First-principles data

Q: What does r²SCAN with spin–orbit coupling + Boltzmann transport with a constant mean free path give for SrNbO3 [Pnma] (r2SCAN structure, axes a < c < b) (remark: not checked against measurements)?
A: The transverse orbital magnetoresistance Δρ/ρ at Bλ = 100 T nm (averaged over three axes) is 1.0 %, the transverse orbital magnetoresistance Δρ/ρ at Bλ = 1000 T nm (averaged over three axes) is 18 %, the orbital Δρ_∥/ρ_0 averaged over three axes at Bℓ = 100 T·nm is 0.17 % and the orbital Δρ_∥/ρ_0 averaged over three axes at Bℓ = 1000 T·nm is 3.9 %.